With HSE12, we obtain for the Nb-Mo compound Nb5Mo4 (space group P-3m1, #164) a theoretical band gap of 0.00 eV.
Calculations on TiNbMoAl2 (space group P-1) with WC yield a theoretical band gap of 0.00 eV.